Calculated properties

compound  space group  theory  result
ordered MoTe0.5SeS0.5  P3m1, trigonal  r2SCAN+rVV10  elastic stiffness constant C11 177 GPa; elastic stiffness constant C12 50.5 GPa; elastic stiffness constant C13 11.7 GPa; elastic stiffness constant C33 49.7 GPa; elastic stiffness constant C44 15.9 GPa; elastic stiffness constant C14 -0.1 GPa
BaSrZnSe3 (barium strontium zinc selenide)  Pnma, orthorhombic  r2SCAN+rVV10  elastic stiffness constant C11 76.4 GPa; elastic stiffness constant C12 30.4 GPa; elastic stiffness constant C13 33.2 GPa; elastic stiffness constant C22 82.6 GPa; elastic stiffness constant C23 21.7 GPa; elastic stiffness constant C33 80.6 GPa
Sm(NH2SO3)3·H2O  P-1, triclinic  r2SCAN+rVV10  elastic stiffness constant C44 14.1 GPa; elastic stiffness constant C55 24.0 GPa; elastic stiffness constant C66 14.2 GPa; elastic stiffness constant C14 0.8 GPa; elastic stiffness constant C15 -5.2 GPa; elastic stiffness constant C16 -4.6 GPa
Ca-Mg-Rh compound CaMg8Rh4  I4/mmm, tetragonal  r2SCAN  elastic stiffness constant C11 148 GPa; elastic stiffness constant C12 38.9 GPa; elastic stiffness constant C13 43.0 GPa; elastic stiffness constant C33 158 GPa; elastic stiffness constant C44 22.5 GPa; elastic stiffness constant C66 25.6 GPa